Simulation summary

Q: What does HSE06, on the structure from r2SCAN, of the electrons alone, at long wavelengths give for Mg3V2O8 [Cmce]?
A: The birefringence in HSE06 is 0.014 and the refractive index in HSE06 is 1.854.